crystal	symmetry	case	method	remark	result
H₇SrTa	P2₁/m	at 9 GPa	LMBJ	doubtful	hole effective mass mh* harmonically averaged over directions 1.060 m₀
C₄H₁₁NO₂Te	Pmn2₁	-	rVV10	-	hole effective mass mh* harmonically averaged over directions 1.403 m₀; modulus of rigidity (Hill average) 8.87 GPa; Young's modulus (Voigt–Reuss–Hill average) 21.58 GPa; Voigt-Reuss-Hill Poisson ratio ν_VRH 0.216